Computed values

Within OFR2, PdTa5 [No. 65] is found to have a density of states within about 0.4 eV of the Fermi level of 0.912 states/eV per atom. AgCu4Pt4Ti [No. 47] was studied in DFT-r2SCAN, where its density of states within about 0.4 eV of the Fermi level equals 0.490 states/eV per atom, its highest zone-centre vibration of the computed cell equals 263.7 cm⁻¹ and its energy of mixing from Pt4AgCu5 and Pt4AgTi5 in the Pmmm structure equals -118.6 meV/atom. Within DFT-PBEsol, Co7Mn [No. 123] is found to have a density of states within about 0.4 eV of the Fermi level of 1.459 states/eV per atom, a spin polarisation near the Fermi level of -24.21 %, a shear modulus (Hill average) of 114.8 GPa, a Young's modulus (Hill average) of 290.2 GPa, a highest zone-centre vibration of the computed cell of 278.4 cm⁻¹ and a largest spin moment on one atom of 2.393 μB. rutile-type O2Ru was studied in HISS, where its density of states within about 0.4 eV of the Fermi level equals 0.119 states/eV per atom. Ag2AuPdSc2 [No. 38] was studied in HSEsol, where its density of states within about 0.4 eV of the Fermi level equals 0.378 states/eV per atom and its energy of mixing from ScAuAg and ScPdAg in the I4mm structure equals -2.275 meV/atom. Within r²SCAN+D3(BJ), Pt5Se6Te4 [No. 156] (P = 2 GPa) is found to have a density of states within about 0.4 eV of the Fermi level of 0.298 states/eV per atom. Within MS1, Au2CaGaMg [No. 22] is found to have a density of states within about 0.4 eV of the Fermi level of 0.430 states/eV per atom. SrZnCdGeSi [C2] was studied in DFT-PBEsol, where its density of states within about 0.4 eV of the Fermi level equals 0.272 states/eV per atom and its highest zone-centre vibration of the computed cell equals 340.7 cm⁻¹. Within DFT (LDA), B5AlN4As2 [P3m1] is found to have a density of states within about 0.4 eV of the Fermi level of 0.101 states/eV per atom. Within DFT (LDA), Ca2Pt3Cu [R-3m] is found to have a density of states within about 0.4 eV of the Fermi level of 0.495 states/eV per atom. Within DFT-r2SCAN, GaIn2Sc3 [No. 123] is found to have a density of states within about 0.4 eV of the Fermi level of 0.769 states/eV per atom and a highest zone-centre vibration of the computed cell of 263.3 cm⁻¹. Cu3IrMg6Rh2 [No. 12] was studied in DFT-HSE06, where its density of states within about 0.4 eV of the Fermi level equals 0.269 states/eV per atom. Within rVV10, PSe2TiZr [No. 10] is found to have a density of states within about 0.4 eV of the Fermi level of 0.418 states/eV per atom, a shear modulus (Hill average) of 28.96 GPa, a Young's modulus (Hill average) of 73.22 GPa, a highest zone-centre vibration of the computed cell of 373.5 cm⁻¹, an energy of mixing from Ti2PSe2 and Zr2PSe2 in the R-3m structure of 24.66 meV/atom and a Poisson's ratio (Hill average) of 0.264. Within rVV10, V2CP2 [C2/m] is found to have a density of states within about 0.4 eV of the Fermi level of 0.466 states/eV per atom and a highest zone-centre vibration of the computed cell of 635.7 cm⁻¹. AgCu2Pd6Zn3 [No. 2] was studied in SG4, where its density of states within about 0.4 eV of the Fermi level equals 0.456 states/eV per atom and its energy of mixing from Pd2CuZn and Pd2AgZn in the C2/m structure equals 4.667 meV/atom. AsCu3SSe3 [No. 160] was studied in DFT (LDA), where its density of states within about 0.4 eV of the Fermi level equals 0.446 states/eV per atom, its highest zone-centre vibration of the computed cell equals 325.4 cm⁻¹ and its energy of mixing from Cu3AsS4 and Cu3AsSe4 in the P-43m structure equals 3.822 meV/atom. Ag2Si2Y [No. 69] was studied in DFT-PBEsol, where its density of states within about 0.4 eV of the Fermi level equals 0.227 states/eV per atom. Within DFT (LDA), AlGa2Mn6V3 [No. 71] (remark: doubtful) is found to have a density of states within about 0.4 eV of the Fermi level of 0.886 states/eV per atom, a spin polarisation near the Fermi level of -61.14 % and a largest spin moment on one atom of 1.469 μB. BaGa4Si4Sr3 [No. 187] was studied in WC, where its density of states within about 0.4 eV of the Fermi level equals 0.400 states/eV per atom. As2Ge [No. 205] (at the lattice parameters of SiAs2) was studied in DFT-HSE06, where its density of states within about 0.4 eV of the Fermi level equals 0.199 states/eV per atom. RuRh3 [Pm-3m] was studied in DFT-PBEsol, where its density of states within about 0.4 eV of the Fermi level equals 1.229 states/eV per atom, its shear modulus (Hill average) equals 193.0 GPa, its Young's modulus (Hill average) equals 479.5 GPa, its highest zone-centre vibration of the computed cell equals 224.3 cm⁻¹, its energy of mixing from Rh and Ru in the Fm-3m structure equals 6.381 meV/atom and its Poisson's ratio (Hill average) equals 0.242. CGe2Pb2Si [No. 156] was studied in MS-PBEl, where its density of states within about 0.4 eV of the Fermi level equals 0.173 states/eV per atom and its energy of mixing from Pb2SiGe3 and Pb2SiC3 in the P3m1 structure equals 60.55 meV/atom. C3GeSiSn5 [No. 8] was studied in LAK, where its density of states within about 0.4 eV of the Fermi level equals 0.068 states/eV per atom. Within DFT (LDA), AgGaHf [No. 187] is found to have a density of states within about 0.4 eV of the Fermi level of 0.550 states/eV per atom.